Computed values

compound  theory  remark  result
Al diffusion along the Σ13 (510)[001] symmetric tilt grain boundary in fcc Cu  RPBE  the same calculation in r2SCAN missed its lab check; may depend on the cell's width  migration barrier of the Al interstitial or interstitialcy (along [1-50]) 1.60 eV
Al GB diffusion in fcc Ir (along the Σ3(112)[1-10] STGB)  r2SCAN meta-GGA  this method missed its lab check; may depend on the cell's width  migration barrier of the Al interstitial or interstitialcy (along [11-1]) 3.03 eV